First-principles data

[r2SCAN+rVV10] Ga2Te2S (Cc) (remark: without LO-TO splitting): highest zone-center phonon frequency = 326 cm⁻¹
[r2SCAN+rVV10 and r2SCAN] ThSe2 (thorium selenide) (Pnma): strongest infrared line = 105 cm-1, strongest infrared line's intensity = 276 km/mol, total infrared intensity = 1030 km/mol, highest polar longitudinal frequency = 231 cm-1
[r2SCAN + spin-orbit coupling] BiAlTeO6 (P312), positive charge carriers (holes): Seebeck coefficient at 900 K (doping 1e+18 per cm³) = 683 μV/K, Seebeck coefficient at 900 K (doping 1e+19 per cm³) = 485 μV/K, Seebeck coefficient at 900 K (doping 1e+20 per cm³) = 295 μV/K, Seebeck coefficient at 900 K (doping 1e+21 per cm³) = 145 μV/K
[r2SCAN and r2SCAN+rVV10] ordered W0.5Mo0.5S2 (P-6m2) (remark: signs depend on the cell's orientation): ions' part of the Pockels coefficient (r22) = -0.03 pm/V
[r2SCAN + spin-orbit coupling] 1T-ZrTe2, positive charge carriers (holes) (remark: The undoped crystal's own electrons and holes change the coefficient by 10 μV/K or more up to 10²⁰ per cm³ at 300 K, up to 10²¹ at 600 K and up to 10²¹ at 900 K, and the second set's often at heavier doping and lower temperature too. Those values, of which some even have their sign reversed, hang on the overlap, and on giving electrons and holes the same relaxation time. r2SCAN can close a real gap. HSE06 gives these bands no gap): Seebeck coefficient at 600 K (doping 1e+18 per cm³) = -29 μV/K, Seebeck coefficient at 600 K (doping 1e+19 per cm³) = -29 μV/K, Seebeck coefficient at 600 K (doping 1e+20 per cm³) = -27 μV/K, Seebeck coefficient at 600 K (doping 1e+21 per cm³) = 13 μV/K
[r2SCAN meta-GGA] Cu(HSeO3)2 (P21/c): formation energy = -0.86 eV per atom
[r2SCAN + spin-orbit coupling] Ca4P2Te (I-42d), negative charge carriers (e⁻): Seebeck coefficient at 600 K (doping 1e+18 per cm³) = -784 μV/K, Seebeck coefficient at 600 K (doping 1e+19 per cm³) = -586 μV/K, Seebeck coefficient at 600 K (doping 1e+20 per cm³) = -389 μV/K, Seebeck coefficient at 600 K (doping 1e+21 per cm³) = -198 μV/K
[r2SCAN meta-GGA] AgScSe2 (silver scandium selenide) (P212121): Frohlich binding (hole) = 30 meV, Frohlich binding (electron) = 47 meV
[r2SCAN + spin-orbit coupling] Ag4HfTe4 (silver hafnium telluride) (I-42m), negative charge carriers (e⁻): Seebeck coefficient at 300 K (doping 1e+18 per cm³) = -598 μV/K, Seebeck coefficient at 300 K (doping 1e+19 per cm³) = -400 μV/K, Seebeck coefficient at 300 K (doping 1e+20 per cm³) = -211 μV/K, Seebeck coefficient at 300 K (doping 1e+21 per cm³) = -51 μV/K
[r2SCAN meta-GGA] CdGaPS (R3m): percent change of axes for 1 percent of volume (a) = 0.37, percent change of axes for 1 percent of volume (c) = 0.27
[r2SCAN meta-GGA] WO3 (tungsten oxide) (P212121) (remark: signs depend on the cell's orientation): electrons' part of the Pockels coefficient (r63) = 0.04 pm/V, electrons' part of the Pockels coefficient (r41) = 0.04 pm/V, electrons' part of the Pockels coefficient (r52) = 0.05 pm/V
[r2SCAN+rVV10] TlBa3US6 (R-3c) (remark: without LO-TO splitting): highest zone-center phonon frequency = 335 cm⁻¹
[r2SCAN meta-GGA] YZrO3 (yttrium zirconium oxide) (C2): largest shear thickness coupling k2 = 2.4 %, largest clamped film e31f = 0.67 C/m², largest harvesting figure = 1.9 GPa
[r2SCAN+U] TlMnZrF7 (thallium manganese zirconium fluoride) (Cmcm): formation energy = -3.35 eV per atom
[r2SCAN meta-GGA] ordered PbZr0.4Ti0.6O3 (Pmm2): nearest neighbours (Ti–O) = 1.74 Å, nearest neighbours (Zr–O) = 1.96 Å, nearest neighbours (Pb–O) = 2.46 Å
[r2SCAN meta-GGA] MnP4 (Cc): strongest infrared line = 358 cm-1, strongest infrared line's intensity = 452 km/mol, total infrared intensity = 2752 km/mol, highest polar longitudinal frequency = 537 cm-1